## TaP (I4$_{1}$md)
DFT (PBEsol) results
lowest optical phonon at the zone centre (negative if imaginary): 143.4 cm⁻¹